DFT results

- cubic TaZnBa₂O₆ (space group Fm3̄m): r²SCAN net magnetic moment 0.10 μB/atom
- C14H16CuN8O10 (space group P-1): r2SCAN+rVV10 net magnetic moment 0.02 μB/atom
- triclinic W₂CuGdO₈ (space group P1̄): r²SCAN net magnetic moment 0.58 μB/atom
- Ti2NbCo9 (space group R-3m): r²SCAN net magnetic moment 0.92 μB/atom
- RbCr2F7 (space group P2/m): r2SCAN+U net magnetic moment 0.00 μB/atom
- hexagonal Ir₂CaK₃O₉ (space group P6₃/mmc): r²SCAN net magnetic moment 0.00 μB/atom
- monoclinic Al₃Mn₄ (space group C2/m): r²SCAN net magnetic moment 0.00 μB/atom
- orthorhombic In₉Co₄Y₁₁ (space group Cmmm): r²SCAN net magnetic moment 0.15 μB/atom
- tetragonal IrRu₄V₅ (space group P4/mmm): r²SCAN net magnetic moment 0.18 μB/atom
- orthorhombic GaFe₅Ti₆ (space group Immm): r²SCAN net magnetic moment 0.18 μB/atom
- orthorhombic CuLaO₃ (space group Pnma): r²SCAN net magnetic moment 0.00 μB/atom
- Tl3UBr6 (space group P21/c): r2SCAN+U net magnetic moment 0.30 μB/atom
- VCrFeAl (space group F-43m): r²SCAN net magnetic moment 0.50 μB/atom
- CrCoRuGa (space group F-43m): r²SCAN net magnetic moment 0.00 μB/atom
- orthorhombic HfMnBa₂Se₅ (space group Cmc2₁): r2SCAN+rVV10 net magnetic moment 0.00 μB/atom
- triclinic ZnSrF₆ (space group P1̄): r²SCAN net magnetic moment 0.25 μB/atom
- orthorhombic CrCoCs₂Se₄ (space group Fddd): r2SCAN+rVV10 net magnetic moment 0.00 μB/atom
- monoclinic UAu₂Rb₂Te₄ (space group C2/m): r2SCAN+rVV10 net magnetic moment 0.00 μB/atom
- orthorhombic TcNa₃Br₈ (space group C222): r2SCAN+rVV10 net magnetic moment 0.23 μB/atom
- CaGdGa3O7 (space group Cmm2): r²SCAN net magnetic moment 0.00 μB/atom
- Ba6PdCu (space group P-31c): r²SCAN net magnetic moment 0.05 μB/atom
- orthorhombic GaCoMg (space group Imma): r²SCAN net magnetic moment 0.46 μB/atom
- Li11Nb12O36 (space group P1): r²SCAN net magnetic moment 0.02 μB/atom
- rhombohedral In₂CeCsI₆ (space group R3): r2SCAN+U net magnetic moment 0.10 μB/atom